Simulation summary

Crystal & Method & Remark & Result \\
\hline
P63/mmc Mg(0001) on P21/m Nb2Se3(10-1) & r2SCAN+rVV10 & - & work of separation (WoS) 0.831 J/m2; shortest film–substrate distance 2.60 Å; CPD -0.952 eV \\
cubic GaAs(111)A with a rhombohedral InSe(0001) overlayer, coincidence cell 2 & r2SCAN+rVV10 & - & work of separation (WoS) 0.367 J/m2; shortest film–substrate distance 3.01 Å; interface dipole Δ -0.247 eV \\
pyrochlore Gd$_2$Sn$_2$O$_7$(110) with a fcc Cu(100) overlayer & r2SCAN+rVV10 & this method failed a lab check: work of separation & work of separation (WoS) 0.999 J/m2 \\
P63/mmc Ru(0001) on P4/nmm BaHBr(001) & r2SCAN+rVV10 & this method failed a lab check: work of separation & work of separation (WoS) 0.703 J/m2 \\
Im-3m Li(110) on Pm-3m ZrRu(110) & r2SCAN+rVV10 & - & work of separation (WoS) 2.17 J/m2; shortest film–substrate distance 2.68 Å; CPD -0.982 eV \\
TiO$_2$(112) [I4$_1$/amd] with a cubic CaO(100) overlayer & r2SCAN+rVV10 & - & work of separation (WoS) 0.387 J/m2; shortest film–substrate distance 2.54 Å; interface dipole Δ -0.891 eV \\
tetragonal Mo$_3$B$_2$(100) with a body-centered cubic Na(110) overlayer & r2SCAN+rVV10 & - & work of separation (WoS) 1.58 J/m2; shortest film–substrate distance 2.73 Å; CPD -1.61 eV \\
cubic PbSe(100) with a cubic TiW(100) [bcc (100)] overlayer & r2SCAN+rVV10 & this method failed a lab check: work of separation & work of separation (WoS) 2.33 J/m2 \\
B1 MgO(100) with a cubic Sc$_2$O$_3$(100) overlayer & r2SCAN+rVV10 & - & work of separation (WoS) 0.729 J/m2; shortest film–substrate distance 1.91 Å; interface dipole Δ 1.51 eV \\
orthorhombic Ca$_2$Sn(100) with a monoclinic Lu$_2$SiO$_5$(11-1) overlayer & r2SCAN+rVV10 & - & work of separation (WoS) 1.41 J/m2; shortest film–substrate distance 2.22 Å; interface dipole Δ -0.569 eV \\
rhombohedral Bi$_2$Se$_3$(0001) with a monoclinic MoO$_2$(010) overlayer & r2SCAN+rVV10 & this method failed a lab check: work of separation & work of separation (WoS) 0.222 J/m2 \\
R-3m RbHoO2(0001) on Pnma SrIn2O4(100) & r2SCAN+rVV10 & - & work of separation (WoS) 1.39 J/m2; shortest film–substrate distance 2.59 Å \\